Computed values

With PBEsol, we obtain for a sheet of MoSe2 (on the lattice of NbSe2) an electron affinity χ of 4.45 eV.
Calculations on KPb2Br5 (I4/mcm) with PBEsol yield an electron effective mass m* of 0.47 mₑ.
With LAK, we obtain for wurtzite AlAs (P63mc, hexagonal) an elastic constant C33 of 162.4 GPa and an elastic constant C44 of 38.40 GPa.
With SevenNet-l3i5+D3(BJ) (machine-learned potential), we obtain for β-As2Mg3 (P-3m1, trigonal) a K_0 of 60 GPa.
Calculations on RuIr2NbO8 (Cmm2) (-1.6% uniaxial strain along [001]) with PBE yield a largest Ru–ligand distance in the first coordination shell of 2.005 Å and an average transverse strain of 0.626 %.
Calculations on a sheet of Mo2ReS5Se with WC yield a density of states within about 0.2 eV of the Fermi energy of 0.476 states/eV per atom.
Calculations on Al2Ru (I4/mmm, tetragonal) (at p = 12 GPa) with r²SCAN (remark: doubtful: the gap is so narrow that the bands may be crossed or inverted) yield a computed minimum direct energy gap of 0.703 eV.
With PBE0@PBE, we obtain for GeO6Si2 (C222, orthorhombic) a computed minimum direct energy gap of 7.172 eV.
With PBE+D3(BJ), we obtain for diamond-cubic Ge (Fd-3m) a density of states within about 0.2 eV of the Fermi energy of 0.020 states/eV per atom, a G_VRH of 46.23 GPa, an E_Hill of 110.5 GPa, an elastic constant C11 of 106.3 GPa, an elastic constant C12 of 37.68 GPa and an elastic constant C44 of 56.43 GPa. As measured, it has a shear modulus of 54.5 GPa (isotropic aggregate from single-crystal elastic data), a Young's modulus of 133 GPa (single crystal, 298 K, whisker, along its axis), a C11 of 129 GPa (diamond), a C12 of 48.3 GPa (single crystal, 298 K, adiabatic) and a C44 of 66.799 GPa (diamond, single crystal, 298 K).
Calculations on B2F8LiNa (Amm2, orthorhombic) (ε_biax = +1% in the (010) plane, all other strains zero) with HSE06@PBE yield a computed E_g of 10.36 eV.
Calculations on BeCd2ZnSe4 (Pm) with revPBE yield an electron effective mass m* of 0.11 mₑ.
With PBE0@PBE, we obtain for WMoS3Se (P3m1) (+2% biaxial strain in the (0001) plane) a computed minimum direct energy gap of 2.393 eV.
With PBE, we obtain for Ni7PtSi8 (Cm, monoclinic) (at p = 2.5 GPa) a unit-cell parameter a of 11.33 Å, a b-axis length of 6.711 Å, a c-axis lattice parameter of 5.244 Å, a mass density of 6.918 g cm⁻³, an average nearest-neighbour interatomic distance of 2.295 Å and a shortest Si–neighbor distance in the first coordination shell of 2.265 Å.
With EAM (force field), we obtain for AlMo6Ti (Pm-3, cubic) (ε_[111] = -1.5%, uniaxial) a strain-induced change in total energy of 2.701 meV per atom and a longitudinal stress in uniaxial tension (+) or compression (−) of -3.474 GPa.
With rev-vdW-DF2, we obtain for Hf2S7Se3Zr3 (P3m1, trigonal) (-3% biaxial strain parallel to (0001)) a strain perpendicular to the (0001) plane of 1.260 %.
Calculations on C2SiTa (P3m1, trigonal) with AM05 yield a mean atomic volume of 12.1 Å3/atom.